When the A-type step on the (111) surface of cubic Al in Fm-3m (unreconstructed, one layer high, from the vicinal (112) surface with terraces 6.6 Å wide) is calculated with PBEsol (remark: the same calculation in r2SCAN+rVV10 missed its lab check; not converged with the slab's thickness or the k-mesh), the step energy per repeat unit along the edge is 263 meV and the step line energy is 92.5 meV/Å. We ran PBEsol on the step along [010] on the Al-terminated (100) surface of cubic Ni-Al compound NiAl in Pm-3m (unreconstructed, one layer high, from the vicinal (301) surface with terraces 8.6 Å wide, second lowest-energy edge termination in PBEsol at midway chemical potentials, whose least coordinated atom is Al with 6 neighbours, with 0.5 more Al atoms per period than the crystal and its terraces would have) (remark: the same calculation in r2SCAN+rVV10 missed its lab check; may include a rearrangement that the flat terrace's cell can't make) and found that its E_step per period (μ halfway between the pure-element limits) is 603 meV, its E_step per unit length (μ midway between the pure-element limits) is 210.5 meV/Å, its step formation energy per period in the Ni-rich limit (μ_Ni of pure Ni) is 942 meV and its step formation energy per period in the Al-rich limit (μ_Al of pure Al) is 263 meV. When the step edge parallel to [-12-10] between (10-10) terraces of hexagonal Ru in P63/mmc (unreconstructed, terrace ending in a close pair of planes, one layer high, from the vicinal (20-21) surface with terraces 8.5 Å wide, second lowest-energy edge termination in PBEsol, whose least coordinated atom is Ru with 6 neighbours) is calculated with r2SCAN+rVV10 on rescaled PBEsol geometries (remark: this method missed its lab check), the step energy per repeat unit along the edge is 757 meV and the step line energy is 280.4 meV/Å. We ran r2SCAN+rVV10 on rescaled PBEsol geometries on the close-packed ledge of type B (triangular microfacet) on the (111) surface, N-terminated, of cubic titanium nitride TiN in Fm-3m (unreconstructed, one layer high, from the vicinal (221) surface with terraces 8.6 Å wide, second lowest-energy edge termination in PBEsol at midway chemical potentials, whose least coordinated atom is N with 2 neighbours, with 0.33 more N atoms per period than the crystal and its terraces would have) (remark: this method missed its lab check; a single point with large forces left, so relaxing it would change the energy; may include a rearrangement that the flat terrace's cell can't make; the unreconstructed terrace may be unstable against steps) and found that its E_step per period (μ halfway between the pure-element limits) is 2218 meV, its E_step per unit length (μ midway between the pure-element limits) is 740.7 meV/Å, its step formation energy per period in the Ti-rich limit (μ_Ti of pure Ti) is 2900 meV and its step formation energy per period in the N-rich limit (μ_N of pure N) is 1536 meV. We ran r2SCAN+rVV10 on rescaled PBEsol geometries on the step edge parallel to [-111] between (211) terraces of cubic Mo in Im-3m (unreconstructed, one layer high, from the vicinal (523) surface with terraces 11.1 Å wide) (remark: this method missed its lab check) and found that its step energy per repeat unit along the edge is 205 meV and its step line energy is 75.0 meV/Å. When the [11-2]-oriented open step edge on the (111) face of nickel silicide NiSi2 (fluorite structure, unreconstructed, terrace ending in a whole Si-Ni-Si layer, one layer high, from the vicinal (021) surface with terraces 3.8 Å wide, second lowest-energy edge termination in PBEsol at midway chemical potentials, whose least coordinated atom is Ni with 4 neighbours, with 1 fewer Si atom per period than the crystal and its terraces would have) is calculated with r2SCAN+rVV10 on rescaled PBEsol geometries (remark: this method missed its lab check), the E_step per period (μ halfway between the pure-element limits) is 1228 meV, the E_step per unit length (μ midway between the pure-element limits) is 186.5 meV/Å, the step formation energy per period in the Ni-rich limit (μ_Ni of pure Ni) is 956 meV and the step formation energy per period in the Si-rich limit (μ_Si of pure Si) is 1499 meV. We ran r2SCAN+rVV10 on rescaled PBEsol geometries on the step along [1-11] on the (110) surface of MoSi2 (C11b structure, unreconstructed, one layer high, from the vicinal (2 1 -1) surface with terraces 5.9 Å wide, third lowest-energy edge termination in PBEsol at midway chemical potentials, whose least coordinated atom is Mo with 5 neighbours, with 1 fewer Si atom per period than the crystal and its terraces would have) (remark: this method missed its lab check) and found that its E_step per period (μ halfway between the pure-element limits) is 1604 meV, its E_step per unit length (μ midway between the pure-element limits) is 355.3 meV/Å, its step formation energy per period in the Mo-rich limit (μ_Mo of pure Mo) is 1237 meV and its step formation energy per period in the Si-rich limit (μ_Si of pure Si) is 1971 meV. When the step edge parallel to [1-10] between (110) terraces of tungsten silicide WSi2 (C11b structure, unreconstructed, one layer high, from the vicinal (1 1 -1) surface with terraces 7.8 Å wide, second lowest-energy edge termination in PBEsol at midway chemical potentials, whose least coordinated atom is Si with 5 neighbours, stoichiometric) is calculated with LDA on rescaled PBEsol geometries (remark: the same calculation in r2SCAN+rVV10 missed its lab check; the unreconstructed terrace may be unstable against steps), the step energy per repeat unit along the edge is 609 meV and the step line energy is 134.9 meV/Å.